{"formula": "a-In-Zn-O (cation ratio In:Zn = 1:3)", "case": "O atom (of a hydroxyl; neighbours Zn at 2.04 Å (which has 5 O), Zn at 2.10 Å (4 O), In at 2.32 Å (6 O); H at 0.970 Å; 0.97 Å from the defect) at interstitial H (charge +1; as a hydroxyl; nearest metals Zn at 2.4 Å, Zn at 2.4 Å, Zn at 2.4 Å, In at 2.5 Å and In at 2.7 Å)", "xc": "DFT (r2SCAN)", "remark": "such values missed their lab check; a learned potential made the glass", "NQCC C_Q for ¹⁷O [MHz]": -5.76, "η (EFG)": 0.54}
{"formula": "N on O's site in amorphous In-Zn oxide (In:Zn = 1:1)", "case": "at an O site originally bonded to In at 2.10 Å, In at 2.14 Å, In at 2.17 Å, In at 2.18 Å, Fermi level at the conduction band minimum, against ½N2 and ½O2", "xc": "HISS", "remark": "a learned potential made the glass; not checked against measurements, and a related check on crystals missed; a single hole may be bound too weakly; one site in one model", "formation energy at charge 0 [eV]": 5.15}
{"formula": "Cl atom transfer from adsorbed SiBr2Cl2 to the Si-terminated TaSi2(10-12) surface, leaving SiBr2Cl*", "xc": "harmonic transition-state theory on rev-vdW-DF2", "remark": "this method missed its lab check on barriers", "log10 of the forward rate constant in s⁻¹ at 200 °C": 6.3, "log10 of the forward rate constant in s⁻¹ at 300 °C": 7.3, "log10 of the forward rate constant in s⁻¹ at 400 °C": 8.1, "lg(k_rev/s⁻¹) at 300 °C, site-normalised, unit coverages": -3.4, "log10 of the probability of reaction per surface impingement from the gas at 300 °C": -5.9}
{"formula": "amorphous 5:1:6 indium-gallium-zinc oxide", "case": "O atom (bonded to 1 Ga and 2 Zn; to 3 Zn without the defect; 3.25 Å from the defect) at interstitial H (charge -1; as a hydroxyl; nearest metals Zn at 2.3 Å, Zn at 2.4 Å, Zn at 2.8 Å, Zn at 2.8 Å and In at 2.8 Å)", "xc": "LAK on r²SCAN geometries", "remark": "such values missed their lab check; a learned potential made the glass; it may ionize in a larger cell; metals trap two of the electrons, and in HSE06 such forms are almost never as stable as charge +1; includes a lasting rearrangement of the glass", "NQCC C_Q for ¹⁷O [MHz]": 3.76}
{"formula": "gaseous La(SH)2", "case": "name: bis(sulfanyl)lanthanum", "xc": "CCSD(T)//ωB97X-D3(BJ)", "remark": "not checked against measurements; a ground state's spin is unsure", "EA_ad [eV]": 1.46, "E(neutral) − E(anion) at the anion's equilibrium geometry [eV]": 1.48}
{"formula": "CC(O)O adsorbed on Mo(321)", "xc": "rev-vdW-DF2", "smallest bond length between C of the adsorbate and Mo of the surface [Å]": 2.15, "smallest bond length between O of the adsorbate and Mo of the surface [Å]": 2.09, "C-C bond length of the adsorbed species [Å]": 1.43, "longest C-O bond length in the adsorbate [Å]": 1.38}
{"formula": "the reaction Hf(N(CH3)2)2(NH3)* → Hf(N(CH3)2)(NH3)* + N(CH3)2* on Hf/N-terminated HfN(100)", "xc": "r²SCAN+rVV10//rev-vdW-DF2", "remark": "the same calculation in rev-vdW-DF2 missed its lab check; the program warned about an electronic state", "reaction barrier measured from the adsorbed reactant [eV]": 1.49}
{"formula": "Si(100)-(2×1):F with one F on each dimer atom", "case": "etch step (*Si)SiF3 + F(g) → *Si• + SiF4(g) (F• breaking the last Si-Si back bond; once the site has reacted with 2 F2), 1.18 nm² cell", "xc": "r²SCAN+rVV10", "remark": "this method missed its lab check on barriers; no saddle was found; semilocal DFT tends to lower or remove radicals' barriers", "energy barrier from the start of the reaction path [eV]": 0.00}
{"formula": "a free-standing (111) film of 5 cation layers cut from monoclinic (P21/c) Hf0.5Zr0.5O2", "case": "Hf and Zr in alternate planes, with 1 H2O taken up on each face per 49 Å² cell", "xc": "r²SCAN on r²SCAN+rVV10 geometries", "remark": "the same calculation in r2SCAN+rVV10 missed its lab check", "specific surface energy (mean of both faces, relative to the crystal and free H2O at 0 K) [J m⁻²]": 0.86, "ΔE_ads per H2O vs. the bare slab (exothermic if negative) [eV]": -1.669}
{"formula": "perovskite polymorph of SrZrO3", "case": "stress-free, space group Pnma, pseudocubic axes a ≤ b ≤ c", "xc": "r²SCAN+rVV10", "cell length a [Å]": 4.095, "lattice parameter b [Å]": 4.103, "lattice constant c [Å]": 4.103, "formula-unit volume [Å³]": 68.93}
{"formula": "H adsorbed on the Ir(111) surface with 1.9 preadsorbed EtCp ligands per nm²", "case": "1.61 nm² cell", "xc": "optB88-vdW//rev-vdW-DF2", "remark": "the same calculation in rev-vdW-DF2 missed its lab check on clean surfaces; the clean surface's cell may differ in width", "ΔE_ads relative to the clean surface (positive = weaker adsorption) [eV]": 0.13}
{"formula": "ZrNi2Al5", "sg": "I4/mmm", "xc": "RPBE", "remark": "not checked against measurements", "a-axis ρ₀λ figure of merit in the constant-mean-free-path approximation [×10⁻¹⁶ Ω m²]": 13.9, "ρ₀λ product along c (constant mean free path approximation) [×10⁻¹⁶ Ω m²]": 34.7, "direction-averaged ρ₀λ product (constant mean free path approximation) [×10⁻¹⁶ Ω m²]": 17.4}